Relaxed structures from a DFT study of interstitial O in MgZn3Se4 (P-43m)

They can include metastable forms and reference structures, such as a clean host or a free molecule. Learned potentials proposed many of the starting structures, and made any amorphous part.

A periodic cell (Mg6OSe24Zn18, charge -2), relaxed in r2SCAN with forces of up to 0.12 eV/Å left:
49
Lattice="-5.7376 -5.7376 5.7376 -5.7376 5.7376 5.7376 -5.7376 0 -11.4751" pbc="T T T"
Se -7.248 1.445 -7.219
Se -9.938 -1.547 -7.136
Mg -5.709 -0.002 -5.783
Mg -11.431 -0.061 -5.749
Zn -8.633 2.789 -5.727
Zn -8.313 -3.16 -5.426
Se -10.06 1.46 -4.255
Se -10.219 -4.204 -4.22
Se -7.247 -1.254 -4.228
Zn -5.75 2.782 -2.851
Zn -11.447 2.955 -2.876
Zn -11.539 -2.77 -2.767
Zn -2.911 -0.053 -2.826
Zn -8.697 0.039 -2.763
Se -12.949 1.492 -1.656
Se -4.345 -1.543 -1.542
Se -15.74 -1.448 -1.451
Se -9.935 4.355 -1.539
Se -7.205 1.461 -1.399
Se -7.268 -4.201 -1.265
Se -10.161 -1.325 -1.313
Mg -5.707 -0.054 -0.021
Zn -8.603 2.954 -0.03
Zn -8.706 -2.766 0.066
Mg -11.733 0.272 0.271
Se -1.491 -1.434 1.431
O -12.872 1.38 1.403
Se -10.005 -4.295 1.49
Se -12.953 -1.661 1.476
Se -7.183 -1.452 1.509
Se -9.806 1.495 1.486
Se -4.292 1.459 1.472
Se -7.174 4.294 1.496
Zn -14.076 0.29 2.596
Zn -11.775 2.583 2.578
Zn -5.7 -2.829 2.908
Zn -2.928 -0.055 2.892
Zn -8.535 0.022 2.909
Zn -5.74 2.869 2.893
Se -7.237 -4.254 4.238
Se -10.026 -1.456 4.256
Se -7.169 1.479 4.341
Mg -5.774 -5.699 5.721
Zn -8.639 -2.881 5.728
Mg -11.487 0.019 5.746
Zn -8.649 2.925 5.705
Se -7.248 -1.464 7.176
Se -10.032 1.497 7.181
Zn -8.633 0.019 8.546

A periodic cell (Mg6OSe24Zn18), relaxed in r2SCAN with forces of up to 0.16 eV/Å left:
49
Lattice="-5.7376 -5.7376 5.7376 -5.7376 5.7376 5.7376 -5.7376 0 -11.4751" pbc="T T T"
Se -7.232 -1.478 -9.97
Zn -8.63 -0.02 -8.576
Se -10.032 -1.479 -7.162
Se -7.298 1.466 -7.136
Zn -8.407 -2.73 -5.852
Mg -5.684 0.064 -5.772
Mg -11.504 0.002 -5.692
Zn -8.678 2.927 -5.727
Mg -11.58 -5.555 -5.555
Se -9.397 -4.555 -4.556
Se -7.101 -1.416 -4.275
Se -9.996 1.464 -4.263
O -11.16 -4.175 -4.192
Zn -11.704 -2.861 -2.862
Zn -8.588 -0.018 -2.896
Zn -2.828 -0.028 -2.873
Zn -5.678 2.818 -2.871
Zn -11.43 2.893 -2.905
Zn -14.433 0.024 -2.775
Se -9.99 -1.586 -1.593
Se -4.24 -1.472 -1.47
Se -12.845 1.462 -1.511
Se -7.196 1.455 -1.481
Se -9.967 4.289 -1.485
Se -7.106 -4.26 -1.426
Mg -11.387 -0.066 -0.076
Zn -8.577 -2.87 -0.02
Mg -5.712 0.005 -0.004
Zn -8.585 2.865 -0.007
Se -12.837 -1.532 1.432
Se -9.986 1.442 1.43
Se -9.94 -4.276 1.459
Se -7.202 -1.451 1.452
Se -4.263 1.465 1.49
Se -7.18 4.244 1.466
Zn -11.416 2.852 2.849
Zn -5.765 -2.859 2.878
Zn -8.599 -0.004 2.867
Zn -5.721 2.861 2.903
Zn -14.113 -0.123 2.983
Se -7.238 -4.244 4.259
Se -10.005 -1.467 4.262
Se -7.212 1.459 4.28
Se -4.393 4.324 4.345
Zn -8.625 -2.859 5.745
Mg -11.42 -0.011 5.788
Zn -8.597 2.864 5.752
Se -7.325 -1.388 7.229
Se -10.011 1.505 7.247

A periodic cell (Mg6OSe24Zn18, charge +2, atomic moments summing to 1.4 μB), relaxed in r2SCAN with forces of up to 0.32 eV/Å left:
49
Lattice="-5.7376 -5.7376 5.7376 -5.7376 5.7376 5.7376 -5.7376 0 -11.4751" pbc="T T T"
Se -7.268 1.467 -7.205
Zn -8.693 -2.881 -5.734
Mg -5.801 0.016 -5.741
Zn -8.693 2.823 -5.749
Se -10.078 -4.273 -4.29
Se -7.274 -1.455 -4.281
Se -10.079 1.458 -4.26
Se -4.323 1.456 -4.275
Zn -11.555 -2.911 -2.901
Zn -8.699 0.01 -2.878
Zn -2.902 0.064 -2.868
Zn -11.535 2.832 -2.866
Zn -5.782 2.857 -2.917
Zn -6.001 -2.624 -2.628
Se -7.277 -4.285 -1.46
Se -10.049 -1.519 -1.522
Se -13.075 1.495 -1.518
Se -7.242 1.45 -1.476
Se -10.078 4.28 -1.479
Se -4.263 -1.427 -1.428
Mg -11.771 -0.223 -0.221
Zn -8.424 3.105 -0.212
Zn -8.706 -2.877 0.003
Mg -5.785 0.037 0.048
Mg -0.061 -0.004 -0.013
O -10.752 0.94 0.878
Se -13.067 -1.527 1.498
Se -7.252 -1.491 1.451
Se -1.493 -1.461 1.492
Se -4.287 1.467 1.479
Se -7.213 4.293 1.518
Se -9.677 1.81 1.846
Zn -14.426 0.023 2.822
Zn -5.751 -2.868 2.889
Zn -2.893 -0.014 2.879
Zn -5.708 2.859 2.88
Zn -8.426 -0.217 3.105
Se -7.242 -4.244 4.262
Se -10.086 -1.491 4.274
Se -4.313 -1.453 4.269
Se -7.225 1.514 4.306
Se -4.314 4.269 4.28
Zn -8.634 -2.883 5.746
Mg -11.495 0.037 5.732
Mg -5.775 -0.036 5.772
Zn -8.633 2.889 5.815
Se -7.278 -1.474 7.21
Se -10.061 1.489 7.205
Zn -8.693 -0.022 8.585

A periodic cell (Mg6OSe24Zn18, charge -1, atomic moments summing to 0.8 μB), relaxed in r2SCAN with forces of up to 0.13 eV/Å left:
49
Lattice="-5.7376 -5.7376 5.7376 -5.7376 5.7376 5.7376 -5.7376 0 -11.4751" pbc="T T T"
Se -7.244 1.449 -7.222
Se -9.923 -1.555 -7.121
Mg -5.706 0.016 -5.782
Mg -11.435 -0.065 -5.733
Zn -8.639 2.798 -5.734
Zn -8.326 -3.085 -5.474
Se -10.065 1.467 -4.254
Se -10.165 -4.206 -4.228
Se -7.247 -1.23 -4.22
Zn -11.446 2.968 -2.878
Zn -11.519 -2.774 -2.765
Zn -2.91 -0.055 -2.848
Zn -8.707 0.056 -2.757
Zn -5.758 2.797 -2.84
Se -4.358 -1.559 -1.555
Se -12.95 1.485 -1.649
Se -9.943 4.368 -1.544
Se -7.223 1.471 -1.392
Se -7.27 -4.198 -1.288
Se -10.15 -1.33 -1.315
Mg -5.733 -0.058 -0.023
Zn -8.628 2.966 -0.036
Zn -8.705 -2.765 0.072
Mg -11.72 0.252 0.242
Se -1.498 -1.442 1.418
O -12.829 1.46 1.387
Se -10.012 -4.285 1.499
Se -12.956 -1.638 1.471
Se -7.187 -1.458 1.524
Se -4.291 1.433 1.469
Se -9.833 1.477 1.49
Se -7.189 4.28 1.488
Zn -14.061 0.276 2.594
Zn -11.74 2.661 2.625
Zn -5.699 -2.852 2.928
Zn -2.907 -0.057 2.887
Zn -8.554 -0.009 2.941
Zn -5.74 2.85 2.874
Se -7.244 -4.273 4.25
Se -10.034 -1.471 4.277
Se -7.169 1.462 4.324
Se -4.274 4.271 4.275
Mg -5.759 -5.711 5.717
Zn -8.634 -2.895 5.74
Mg -11.492 0.016 5.748
Zn -8.65 2.887 5.697
Se -7.24 -1.476 7.19
Se -10.033 1.489 7.188
Zn -8.647 -0.001 8.554

A periodic cell (Mg6OSe24Zn18, charge +1, atomic moments summing to 0.7 μB), relaxed in r2SCAN with forces of up to 0.29 eV/Å left:
49
Lattice="-5.7376 -5.7376 5.7376 -5.7376 5.7376 5.7376 -5.7376 0 -11.4751" pbc="T T T"
Mg -5.93 0.134 -11.278
Se -7.292 1.451 -7.173
Zn -8.389 -2.611 -5.927
Mg -5.658 0.081 -5.791
Zn -8.649 2.902 -5.722
Se -9.292 -4.395 -4.413
Se -7.085 -1.393 -4.292
Se -9.997 1.46 -4.263
O -11.063 -4.259 -4.192
Zn -11.726 -2.849 -2.887
Zn -8.577 -0.012 -2.894
Zn -2.829 -0.037 -2.861
Zn -5.638 2.782 -2.864
Zn -11.446 2.87 -2.898
Se -9.993 -1.6 -1.625
Se -7.139 -4.258 -1.5
Se -4.256 -1.467 -1.465
Se -7.18 1.447 -1.486
Se -12.874 1.451 -1.475
Se -9.974 4.251 -1.477
Se -15.816 -1.339 -1.314
Mg -11.361 -0.079 -0.081
Zn -8.587 -2.876 -0.032
Mg -5.716 0.013 0.022
Zn -8.558 2.837 0.006
Se -12.793 -1.579 1.417
Se -7.212 -1.468 1.446
Se -9.98 1.437 1.423
Se -9.914 -4.292 1.452
Se -1.541 -1.511 1.538
Se -4.291 1.515 1.517
Se -7.181 4.255 1.472
Zn -11.391 2.867 2.82
Zn -5.794 -2.884 2.869
Zn -8.593 -0.005 2.861
Zn -2.944 -0.009 2.885
Zn -5.732 2.922 2.949
Zn -14.058 -0.284 3.008
Se -7.257 -4.24 4.288
Se -10.009 -1.458 4.25
Se -4.345 -1.464 4.295
Se -7.218 1.479 4.276
Zn -8.658 -2.841 5.745
Zn -8.628 2.851 5.74
Mg -11.448 -0.015 5.756
Mg -5.787 0.029 5.779
Se -7.326 -1.387 7.223
Se -10.042 1.493 7.228
Zn -8.694 0.05 8.675

A periodic cell (Mg6OSe24Zn18), relaxed in r2SCAN with forces of up to 0.19 eV/Å left:
49
Lattice="-5.7376 -5.7376 5.7376 -5.7376 5.7376 5.7376 -5.7376 0 -11.4751" pbc="T T T"
Mg -5.766 0 -11.413
Se -7.254 1.504 -7.195
Zn -8.656 -2.839 -5.721
Mg -5.824 -0.001 -5.738
Zn -8.645 2.893 -5.724
Se -12.936 -1.446 -4.265
Se -4.346 1.426 -4.26
Se -10.056 1.51 -4.254
Se -10.044 -4.232 -4.245
Se -7.292 -1.424 -4.245
Zn -2.893 -0.009 -2.858
Zn -11.504 -2.838 -2.839
Zn -5.796 -2.744 -2.798
Zn -14.323 -0.011 -2.845
Zn -8.643 0.062 -2.85
Zn -11.522 2.898 -2.847
Se -7.252 1.557 -1.478
Se -10.058 4.321 -1.479
Se -15.757 -1.417 -1.434
Se -10.036 -1.427 -1.437
Se -4.355 -1.317 -1.407
Se -12.977 1.502 -1.442
Zn -8.771 -3.034 -0.115
Mg -11.498 0.062 0.042
Zn -8.654 2.939 -0.002
Mg -5.94 0.155 0.18
Se -6.951 -2.024 1.179
Se -12.962 -1.455 1.454
Se -1.523 -1.43 1.522
Se -10.111 1.632 1.48
Se -4.277 1.567 1.481
Se -7.212 4.309 1.456
O -7.321 -0.26 1.563
Zn -14.375 -0.01 2.831
Zn -11.482 -2.838 2.852
Zn -2.918 0.055 2.869
Zn -8.645 0.276 2.887
Zn -5.746 2.941 2.886
Zn -5.648 -3.032 2.995
Se -9.916 -1.422 4.158
Se -12.951 1.416 4.224
Se -7.234 -4.3 4.323
Se -4.318 -1.433 4.271
Se -7.23 1.629 4.342
Zn -8.6 -2.817 5.725
Mg -11.441 -0.038 5.684
Mg -5.789 0.063 5.732
Zn -8.698 2.99 5.764
Se -9.973 1.411 7.194

A periodic cell (Mg6OSe24Zn18, charge +2, atomic moments summing to 1.4 μB), relaxed in r2SCAN with forces of up to 0.33 eV/Å left:
49
Lattice="-5.7376 -5.7376 5.7376 -5.7376 5.7376 5.7376 -5.7376 0 -11.4751" pbc="T T T"
Se -7.304 1.449 -7.157
Zn -8.338 -2.617 -6.04
Mg -5.703 0.054 -5.766
Zn -8.68 2.912 -5.731
Se -9.231 -4.387 -4.382
Se -7.137 -1.459 -4.273
Se -10.006 1.452 -4.267
O -10.993 -4.251 -4.224
Zn -11.717 -2.877 -2.875
Zn -8.603 -0.018 -2.893
Zn -11.432 2.9 -2.931
Zn -2.857 -0.011 -2.848
Zn -5.668 2.811 -2.842
Se -9.991 -1.619 -1.617
Se -4.262 -1.462 -1.463
Se -12.838 1.43 -1.513
Se -7.205 1.45 -1.495
Se -9.989 4.242 -1.452
Se -15.817 -1.324 -1.322
Mg -11.349 -0.094 -0.074
Zn -8.591 -2.888 -0.021
Mg -5.724 0.018 0.018
Zn -8.553 2.825 0.031
Mg -0.195 0.161 0.158
Se -12.853 -1.542 1.427
Se -7.224 -1.468 1.44
Se -9.985 1.428 1.435
Se -9.972 -4.276 1.458
Se -1.532 -1.484 1.528
Se -4.305 1.529 1.507
Se -7.21 4.272 1.488
Zn -5.775 -2.878 2.841
Zn -11.38 2.852 2.845
Zn -8.583 -0.008 2.869
Zn -2.947 0.023 2.865
Zn -5.738 2.931 2.948
Zn -14.042 -0.287 3.111
Se -7.259 -4.212 4.26
Se -10.017 -1.452 4.25
Se -4.328 -1.465 4.272
Se -12.856 1.469 4.284
Se -7.214 1.48 4.274
Zn -8.663 -2.844 5.735
Zn -8.616 2.861 5.729
Mg -11.422 -0.029 5.799
Mg -5.782 0.015 5.766
Se -7.304 -1.424 7.206
Se -10.005 1.495 7.233
Zn -8.665 0.02 8.652

A periodic cell (Mg12OSe48Zn36, charge -2), relaxed in r2SCAN:
97
Lattice="5.7376 11.4751 5.7376 5.7376 5.7376 -11.4751 -5.7376 11.4751 -5.7376" pbc="T T T"
Se 1.269 18.712 -15.715
Zn 0.061 14.39 -14.299
Se 1.556 15.816 -13.023
Se 4.283 12.894 -12.904
Se 4.282 24.462 -12.899
Se 4.257 18.717 -12.74
Zn 2.885 8.626 -11.461
Mg 0.008 11.487 -11.473
Zn 2.857 14.381 -11.543
Mg 0.047 17.217 -11.545
Zn -2.854 14.361 -11.448
Mg 5.762 17.207 -11.439
Zn 2.835 20.128 -11.402
Se 4.216 10.059 -9.976
Se 1.498 12.964 -10.048
Se 7.19 12.968 -10.007
Se 4.266 15.739 -10.005
Se -1.45 15.803 -10.05
Se 1.445 18.683 -9.98
Se 4.266 21.521 -9.966
Se 7.162 24.378 -10.005
Zn 0.018 14.372 -8.694
Zn 2.875 5.77 -8.583
Zn 5.659 8.653 -8.571
Zn 8.589 11.55 -8.561
Zn 5.729 14.355 -8.615
Zn 2.866 17.204 -8.615
Zn 8.613 17.228 -8.597
Zn 5.742 20.089 -8.61
Zn 2.875 22.988 -8.577
Zn 0.023 8.673 -8.539
Zn 2.784 11.482 -8.547
Se -1.443 12.947 -7.416
Se 4.221 7.248 -7.154
Se 7.19 10.037 -7.185
Se 4.289 12.949 -7.223
Se 1.476 15.742 -7.209
Se 7.209 15.757 -7.195
Se 4.278 18.672 -7.216
Se 1.472 21.484 -7.203
Se 7.208 21.484 -7.204
Se 4.28 24.448 -7.189
Se 1.35 10.129 -7.087
Mg 0.024 17.253 -5.752
Mg -0.01 5.748 -5.724
Zn 2.784 8.668 -5.729
Mg 5.723 11.492 -5.719
Zn 2.941 14.373 -5.747
Zn 8.616 14.373 -5.7
Mg 11.45 17.203 -5.75
Mg 5.772 17.256 -5.721
Zn 2.879 20.067 -5.748
Mg -0.256 11.728 -5.474
Zn -2.559 14.039 -5.445
Se 1.494 7.172 -4.254
Se -1.462 9.787 -4.27
Se 4.284 9.994 -4.261
O -1.387 12.848 -4.346
Se 1.685 12.946 -4.274
Se 7.198 12.962 -4.251
Se 4.315 15.786 -4.266
Se 1.491 18.694 -4.258
Se 4.284 21.459 -4.301
Se 10.003 15.756 -4.234
Se -1.478 15.946 -4.245
Se 7.213 18.728 -4.238
Zn -2.571 11.755 -3.153
Zn -0.283 14.039 -3.175
Zn -2.859 5.745 -2.877
Zn 5.72 8.597 -2.857
Zn 0.018 20.092 -2.858
Zn 2.873 22.946 -2.932
Zn 0.051 2.931 -2.826
Zn 2.837 5.676 -2.827
Zn 0.015 8.526 -2.847
Zn 2.938 11.476 -2.838
Zn 5.737 14.369 -2.841
Zn 2.835 17.158 -2.83
Se 4.252 7.212 -1.472
Se 1.473 10.009 -1.474
Se 1.407 15.669 -1.544
Se 7.214 15.762 -1.45
Se 4.274 18.652 -1.502
Se 1.492 21.488 -1.467
Se 1.551 4.192 -1.389
Se 4.302 12.963 -1.426
Mg 0.045 5.674 0.002
Zn 2.863 8.61 -0.001
Mg 5.743 11.47 0.013
Zn 2.834 14.404 -0.039
Mg 0.021 17.154 -0.044
Zn 2.86 19.998 -0.008
Se 4.27 10.009 1.48
Se 1.492 12.961 1.479
Se 7.183 12.96 1.45
Se 4.27 15.742 1.474
Se 4.27 12.964 4.263

A periodic cell (Mg12OSe48Zn36), relaxed in r2SCAN:
97
Lattice="5.7376 11.4751 5.7376 5.7376 5.7376 -11.4751 -5.7376 11.4751 -5.7376" pbc="T T T"
Se 4.268 12.945 -12.935
Se 1.466 15.765 -12.939
Se 4.249 24.411 -12.941
Mg -0.028 11.491 -11.455
Mg 5.725 11.478 -11.454
Zn 2.882 14.361 -11.471
Mg -0.009 17.233 -11.47
Zn 2.861 20.072 -11.491
Mg 5.733 22.962 -11.472
Mg 5.632 5.906 -11.299
Se 4.174 10.077 -10.024
Se 1.468 12.974 -10.026
Se -1.468 15.748 -10.006
Se 4.28 15.755 -9.997
Se 1.477 18.682 -10.006
Se 7.222 18.702 -9.984
Se 4.25 21.487 -10.024
Se 7.193 24.434 -9.999
O 6.029 7.288 -9.922
Zn -0.017 8.617 -8.591
Zn 5.489 8.61 -8.597
Zn 2.83 11.525 -8.585
Zn 5.739 14.342 -8.599
Zn 0.042 14.383 -8.628
Zn 2.89 17.233 -8.593
Zn 8.607 17.209 -8.592
Zn 0.012 20.091 -8.611
Zn 5.718 20.093 -8.615
Zn 2.862 22.957 -8.614
Zn 8.582 22.959 -8.594
Zn 5.725 25.827 -8.607
Se 7.182 9.902 -7.313
Se -1.398 12.945 -7.255
Se 1.473 10.013 -7.2
Se 4.284 12.941 -7.196
Se 7.198 15.748 -7.195
Se 1.497 15.759 -7.199
Se 4.269 18.705 -7.185
Se 9.976 18.708 -7.214
Se 1.471 21.493 -7.202
Se 7.16 21.505 -7.21
Se 4.256 24.43 -7.202
Se 4.173 7.187 -7.132
Zn -2.685 14.489 -5.853
Mg 5.77 11.415 -5.794
Zn 8.567 20.099 -5.753
Zn 2.833 8.627 -5.68
Mg 0.034 11.488 -5.729
Zn 8.589 14.33 -5.732
Zn 2.902 14.356 -5.727
Mg 5.74 17.227 -5.727
Mg 0.061 17.265 -5.739
Zn 2.875 20.115 -5.713
Se -3.685 12.671 -4.554
Se -1.397 9.96 -4.272
Se 4.28 10.019 -4.265
Se 7.18 12.916 -4.288
Se 1.494 12.959 -4.262
Se -1.388 15.8 -4.255
Se 4.274 15.761 -4.254
Se 1.461 7.184 -4.247
Se 9.963 15.724 -4.248
Se 1.485 18.722 -4.24
Se 7.196 18.696 -4.25
Se 4.251 21.51 -4.229
Zn -0.009 2.87 -2.86
Zn 2.88 5.741 -2.864
Zn 2.888 11.487 -2.857
Zn 5.732 14.331 -2.873
Zn 0.046 14.357 -2.852
Zn 2.883 17.24 -2.854
Zn 0.034 8.575 -2.839
Zn 8.569 17.191 -2.847
Zn -0.002 20.109 -2.83
Zn 2.813 22.936 -2.81
Zn -2.686 11.364 -2.735
Se 1.469 4.279 -1.454
Se 4.287 7.208 -1.472
Se 1.49 10.002 -1.466
Se 4.273 12.949 -1.451
Se 7.17 15.728 -1.45
Se 1.492 15.764 -1.453
Se -1.389 12.953 -1.413
Se 4.246 18.72 -1.44
Se 1.361 21.545 -1.4
Zn 2.887 8.602 0.002
Mg 0.06 11.464 0.043
Mg 5.74 11.477 0.018
Zn 8.589 14.34 0.011
Zn 2.885 14.362 0.018
Mg 5.713 17.226 0.003
Zn 2.807 20.135 -0.007
Se 1.471 7.211 1.466
Se 4.265 10.008 1.478
Se 7.2 12.948 1.49
Se 4.266 15.766 1.495
Zn 2.861 5.73 2.859

A periodic cell (Mg12OSe48Zn36, charge -1, atomic moments summing to 0.8 μB), relaxed in r2SCAN with forces of up to 0.12 eV/Å left:
97
Lattice="5.7376 11.4751 5.7376 5.7376 5.7376 -11.4751 -5.7376 11.4751 -5.7376" pbc="T T T"
Se 1.385 18.718 -15.717
Zn 0.072 14.397 -14.327
Se 1.572 15.834 -13.034
Se 4.287 12.906 -12.922
Se 4.271 24.471 -12.909
Se 4.264 18.716 -12.726
Mg 0.012 11.501 -11.481
Zn -2.842 14.382 -11.467
Zn 2.87 14.387 -11.547
Mg 0.053 17.232 -11.545
Zn 2.889 8.633 -11.445
Mg 5.769 17.204 -11.403
Zn 2.831 20.129 -11.386
Se 1.507 12.974 -10.051
Se -1.443 15.814 -10.052
Se 4.251 10.053 -9.968
Se 7.172 12.981 -9.995
Se 4.253 15.745 -9.994
Se 1.432 18.696 -9.975
Se 7.229 18.706 -9.978
Se 4.269 21.52 -9.961
Se 7.165 24.375 -10.021
Zn 0.025 14.383 -8.703
Zn 2.884 5.78 -8.593
Zn 5.714 8.667 -8.56
Zn 2.795 11.485 -8.557
Zn 8.576 11.563 -8.566
Zn 5.722 14.374 -8.593
Zn 2.86 17.226 -8.613
Zn 8.624 17.252 -8.569
Zn 5.752 20.106 -8.587
Zn 2.879 22.994 -8.577
Zn 0.012 8.671 -8.547
Se -1.442 12.955 -7.413
Se 4.253 7.257 -7.181
Se 7.207 10.052 -7.169
Se 4.271 12.956 -7.205
Se 1.461 15.767 -7.213
Se 7.208 15.771 -7.186
Se 4.276 18.686 -7.212
Se 1.471 21.5 -7.198
Se 7.223 21.495 -7.194
Se 4.295 24.467 -7.204
Se 1.36 10.121 -7.102
Zn 2.806 8.669 -5.75
Zn 2.914 14.413 -5.767
Mg 0.027 17.284 -5.752
Mg -0.009 5.751 -5.724
Mg -5.73 11.476 -5.744
Mg 5.728 11.507 -5.71
Zn 8.613 14.384 -5.7
Mg 5.761 17.26 -5.717
Zn 2.888 20.085 -5.74
Mg -0.245 11.69 -5.53
Zn -2.521 14.091 -5.498
Se 1.497 7.193 -4.266
Se -1.472 9.811 -4.287
Se 4.264 10.017 -4.264
O -1.293 12.876 -4.305
Se 1.629 12.952 -4.286
Se 4.295 15.78 -4.266
Se 1.488 18.711 -4.254
Se 4.288 21.482 -4.296
Se 7.207 12.97 -4.248
Se 10.019 15.772 -4.246
Se -1.469 15.946 -4.237
Se 7.21 18.73 -4.235
Zn -2.546 11.717 -3.098
Zn -0.235 14.133 -3.068
Zn -2.857 5.743 -2.886
Zn 0.02 8.539 -2.851
Zn 0.011 20.11 -2.857
Zn 2.858 22.965 -2.949
Zn 0.062 2.94 -2.822
Zn 2.845 5.701 -2.833
Zn 5.713 8.624 -2.844
Zn 2.904 11.463 -2.818
Zn 5.745 14.377 -2.845
Zn 2.829 17.169 -2.843
Se 4.245 7.236 -1.461
Se 1.458 10.012 -1.456
Se 4.276 12.971 -1.451
Se 1.391 15.666 -1.548
Se 7.216 15.778 -1.464
Se 4.262 18.655 -1.496
Se 1.488 21.503 -1.479
Se 1.567 4.21 -1.391
Mg 0.045 5.692 -0.004
Zn 2.859 8.625 0.024
Mg 5.731 11.487 0.006
Zn 2.828 14.387 -0.029
Mg -0.012 17.167 -0.047
Zn 2.828 20.005 -0.032
Se 7.187 12.984 1.436
Se 4.265 10.032 1.488
Se 4.268 15.739 1.467
Se 4.29 12.98 4.287

A periodic cell (Mg12OSe48Zn36, charge +1, atomic moments summing to 0.7 μB), relaxed in r2SCAN with forces of up to 0.11 eV/Å left:
97
Lattice="5.7376 11.4751 5.7376 5.7376 5.7376 -11.4751 -5.7376 11.4751 -5.7376" pbc="T T T"
Se 4.257 12.93 -12.944
Se 1.446 15.724 -12.937
Se 4.241 24.415 -12.944
Mg 5.733 11.487 -11.463
Zn 2.873 14.322 -11.467
Mg -0.012 17.222 -11.472
Zn 2.841 20.063 -11.504
Mg 5.719 22.951 -11.48
Mg 5.524 5.876 -11.314
Se 4.179 10.051 -10.056
O 6.114 7.215 -9.955
Se 1.458 12.944 -10.025
Se -1.473 15.734 -10.018
Se 4.264 15.745 -10.018
Se 1.466 18.679 -10.021
Se 7.189 18.696 -10.003
Se 4.23 21.477 -10.045
Se 7.188 24.419 -10.005
Zn 5.462 8.604 -8.613
Zn 2.834 11.5 -8.596
Zn 5.728 14.345 -8.617
Zn 0.055 14.383 -8.636
Zn 2.875 17.221 -8.616
Zn 8.572 17.213 -8.605
Zn 5.693 20.088 -8.623
Zn 2.847 22.95 -8.628
Zn 8.579 22.941 -8.601
Zn 5.709 25.796 -8.616
Se 7.173 9.882 -7.349
Se -1.398 12.939 -7.256
Se 4.175 7.159 -7.17
Se 1.457 9.998 -7.222
Se 4.276 12.932 -7.221
Se 7.18 15.746 -7.206
Se 1.487 15.766 -7.202
Se 4.244 18.7 -7.2
Se 9.942 18.721 -7.225
Se 1.451 21.488 -7.221
Se 7.134 21.505 -7.222
Se 4.235 24.416 -7.213
Zn -2.643 14.569 -5.949
Mg 5.758 11.403 -5.82
Zn 2.896 14.352 -5.754
Zn 8.518 20.105 -5.766
Zn 2.823 8.612 -5.723
Mg 0.041 11.476 -5.743
Zn 8.562 14.325 -5.743
Mg 5.714 17.223 -5.745
Mg 0.07 17.29 -5.734
Zn 2.849 20.112 -5.735
Mg 5.686 22.96 -5.723
Se -3.591 12.833 -4.394
Se 1.466 7.169 -4.28
Se -1.373 9.929 -4.285
Se 4.273 9.994 -4.304
Se 1.496 12.945 -4.287
Se 7.162 12.903 -4.308
Se -1.381 15.794 -4.261
Se 4.253 15.761 -4.268
Se 7.168 18.69 -4.269
Se 9.925 15.701 -4.233
Se 1.469 18.761 -4.203
Se 4.225 21.506 -4.236
Zn 2.888 5.744 -2.89
Zn 5.734 8.61 -2.89
Zn 2.883 11.455 -2.892
Zn 0.072 14.344 -2.872
Zn 5.71 14.322 -2.896
Zn 2.863 17.231 -2.865
Zn 8.52 17.187 -2.859
Zn 5.7 20.089 -2.87
Zn 0.052 8.539 -2.839
Zn -0.021 20.15 -2.794
Zn 2.81 22.958 -2.832
Zn -2.655 11.228 -2.698
Se 1.453 4.288 -1.484
Se 4.281 7.205 -1.477
Se 1.496 9.986 -1.473
Se -1.414 12.944 -1.459
Se 4.254 12.928 -1.479
Se 7.145 15.718 -1.462
Se 1.479 15.755 -1.456
Se 4.238 18.709 -1.451
Se 1.397 21.613 -1.32
Zn 2.901 8.606 0.01
Mg 0.043 11.444 0.012
Mg 5.728 11.476 -0.005
Zn 2.869 14.328 -0.004
Zn 8.577 14.342 -0.005
Mg 5.693 17.208 0
Zn 2.825 20.099 0.011
Se 1.473 7.212 1.462
Se 4.267 10.025 1.489
Se 7.189 12.943 1.475
Se 4.245 15.74 1.48
Zn 2.853 5.735 2.845
Zn 5.717 14.329 2.859

A periodic cell (Mg6OSe24Zn18), relaxed in r2SCAN with forces of up to 0.15 eV/Å left:
49
Lattice="-5.7376 -5.7376 5.7376 -5.7376 5.7376 5.7376 -5.7376 0 -11.4751" pbc="T T T"
Se -7.141 -1.375 -9.986
Se -7.264 1.485 -7.219
Mg -5.804 -0.027 -5.799
Zn -8.689 2.864 -5.762
Zn -8.624 -2.841 -5.723
Se -10.047 -4.234 -4.29
Se -7.234 -1.447 -4.261
Se -10.058 1.448 -4.29
Se -4.318 1.4 -4.34
Zn -5.813 2.76 -2.967
Zn -11.548 -2.858 -2.901
Zn -5.771 -2.871 -2.867
Zn -8.671 -0.015 -2.874
Zn -2.945 -0.028 -2.886
Zn -11.476 2.867 -2.876
Zn -14.24 -0.008 -2.722
Se -7.309 -4.239 -1.523
Se -10.077 -1.475 -1.482
Se -7.276 1.443 -1.484
Se -10.024 4.26 -1.479
Se -4.321 -1.471 -1.446
Se -12.879 1.51 -1.372
Zn -8.68 -2.874 -0.013
Mg -5.8 0.004 -0.002
Zn -8.679 2.821 0.004
Mg -11.491 -0.042 0.053
Se -13.021 -1.5 1.45
Se -7.283 -1.459 1.45
Se -10.058 1.448 1.495
Se -4.325 1.463 1.463
Se -7.313 4.213 1.477
Zn -14.412 0.001 2.826
Zn -5.865 -2.854 2.872
Zn -8.689 -0.019 2.91
Zn -2.908 0.017 2.857
Zn -5.798 2.854 2.851
Se -10.098 -1.597 4.132
Se -4.301 -1.479 4.243
Se -4.324 4.282 4.243
Se -7.299 -4.272 4.255
Se -7.262 1.466 4.28
Mg -11.708 -0.195 5.509
Mg -5.745 -5.671 5.687
Zn -8.717 -2.839 5.719
Mg -5.787 -0.017 5.72
Zn -8.512 2.999 5.734
O -10.16 0.399 6.338
Se -7.278 -1.454 7.186
Se -9.743 1.698 7.446
